DFT results

With r2SCAN, we obtain for BaSrAg2S2F2 in P4mm a strongest infrared line of 126 cm-1, a strongest infrared line's intensity of 859 km/mol, a total infrared intensity of 2319 km/mol and a highest polar longitudinal frequency of 366 cm-1.
Calculations on SrNiSi2O6 in C2/c with r2SCAN+U and HSE06 yield a strongest infrared line of 856 cm-1, a strongest infrared line's intensity of 1078 km/mol, a total infrared intensity of 6853 km/mol and a highest polar longitudinal frequency of 1114 cm-1.